Computed values

compound & space group & system & functional & remark & result & experiment \\
\hline
tetragonal LiOH & P4/nmm & sheet, thickness of 2 layers & r2SCAN+D3(BJ) & - & EA 0.6 eV & - \\
monoclinic Ta$_3$Nb$_4$VC$_6$N$_2$ & Cm & - & GGA-PBE & doubtful: it includes the strain energy of another functional's geometry & E$_{mix}$ (ref. Ta$_3$Nb$_4$VN$_8$ and Ta$_3$Nb$_4$VC$_8$, both Cm) -9.765 meV per atom & - \\
triclinic Ba$_2$Se$_3$S & P1 & - & HSE06 & doubtful: it includes the strain energy of another functional's geometry & E$_{mix}$ (ref. BaS$_2$ and BaSe$_2$, both C2/c) 11.17 meV per atom & - \\
(001) cubic YB$_{12}$ surface & Fm-3m & 7.5 Å slab & GGA-PBE & - & work function Φ 5.2 eV & YB12 (Fm-3m): work function = 4.59 eV (298 K) \\